Computed values

compound	case	functional	remark	¹⁷O quadrupolar coupling constant C_Q [MHz]
amorphous indium-zinc oxide (5:1 In:Zn)	O atom (bonded to 3 In; 3.80 Å from the defect) at interstitial H (charge +1; as a hydroxyl; nearest metals In at 2.6 Å, In at 2.7 Å, In at 2.8 Å, In at 2.9 Å and In at 3.0 Å)	LAK on r2SCAN geometries	such values missed their lab check; a learned potential made the glass	4.22